First-principles data

Task: estimate the r²SCAN result for ScPd5B (#123).
Answer: DOS(E_F) 0.39 per eV per atom

Q: What does r²SCAN give for La4RuIr (#15)?
A: The DOS(E_F) is 0.81 per eV per atom.

Q: What does r²SCAN give for YSc2Au4In (#166)?
A: The DOS(E_F) is 0.46 per eV per atom.

Task: estimate the r²SCAN result for ordered Mg0.5Zn2.5Ga (#71).
Answer: DOS(E_F) 0.26 per eV per atom

Task: estimate the r²SCAN result for ThRu (#63).
Answer: DOS(E_F) 0.60 per eV per atom

Task: estimate the r²SCAN result for BaRhZnGa2 (#123).
Answer: DOS(E_F) 0.65 per eV per atom

Task: estimate the r²SCAN result for Gd6C3Cl5 (C2/m).
Answer: DOS(E_F) 0.11 per eV per atom

Task: estimate the r²SCAN result for Sr2Zn3GaSn4 (#115).
Answer: DOS(E_F) 0.23 per eV per atom

Q: What does r²SCAN give for Sc2NiSi2 (#127)?
A: The DOS(E_F) is 0.41 per eV per atom.

Task: estimate the r²SCAN result for Pt5Cu6 (P1).
Answer: DOS(E_F) 0.58 per eV per atom

Task: estimate the r²SCAN result for Hf2PdAl2 (#127).
Answer: DOS(E_F) 0.35 per eV per atom

Q: What does r²SCAN give for Mg2FeNi5B2 (#127)?
A: The DOS(E_F) is 0.48 per eV per atom.

Task: estimate the r²SCAN result for Y4SbS2 (#63).
Answer: DOS(E_F) 0.32 per eV per atom

Q: What does r²SCAN give for NiPt2Zn4 (#166)?
A: The DOS(E_F) is 0.36 per eV per atom.

Q: What does r²SCAN give for CaCu (#11)?
A: The DOS(E_F) is 0.48 per eV per atom.

Task: estimate the r²SCAN result for Rh5Zn (#65).
Answer: DOS(E_F) 1.23 per eV per atom